* C26H42Si2 in P-1: r2SCAN+rVV10 V/N 9.0 A^3/atom
* SrNiZn2 in Cmcm, orthorhombic: r2SCAN real dielectric function ε1(633 nm) -7.3, dielectric loss factor ε″ at 633 nm wavelength 12
* V2Co2Ir2ZnAl in P-4m2, tetragonal, Mössbauer signal from 193Ir nuclei: r2SCAN Ir IS vs. Ir metal 1.21 mm/s
* KNpH2Br8 in P-1, triclinic: r2SCAN+rVV10 K-site Vzz -1.15 ×10²¹ V/m², asymmetry parameter η of the K EFG tensor 0.56, K NQCC (absolute value) 1.68 MHz, highest NQR transition frequency for K 0.883 MHz, H-site Vzz 1.66 ×10²¹ V/m², asymmetry parameter η of the H EFG tensor 0.01
* Sc2Te3 in R-3m: r2SCAN+rVV10 heat of formation -1.38 eV/atom
* SrAg2HgBr6 in R3, rhombohedral: r2SCAN+rVV10 shifted to the HSE06 gap computed optical absorption onset relative to Eg 0.48 eV, optical absorption edge at 10 μm⁻¹ (direct transitions only) 3.47 eV, direct absorption coefficient at 589 nm 0.00 per μm, photovoltaic efficiency limit of a 0.5 μm film from direct optical transitions 11.6 %
* Ba3AgSi2O8 in C2/m, monoclinic: r2SCAN V/N 15.1 A^3/atom
* BaCu2As2 in I4/mmm, tetragonal: r2SCAN As 4p orbital occupancy per atom 4.3, barycentre of the filled part of the As 4p band referenced to the Fermi energy -3.01 eV
* Ga3O3N in P1, triclinic: HSE06 computed band gap 2.59 eV
* Co6AlGe in P4/mmm: r2SCAN heat of formation -0.05 eV/atom
* C18H24N2O4 in P-1: r2SCAN+rVV10 N-site Vzz -7.77 ×10²¹ V/m², asymmetry parameter η of the N EFG tensor 0.20, N NQCC (absolute value) 3.84 MHz, highest NQR transition frequency for N 3.07 MHz
* CaTiSe3 in P63/mmc, hexagonal: r2SCAN+rVV10 CIELAB lightness L* 61, a* value 6, b* (CIELAB color) -3, CIELAB chroma 6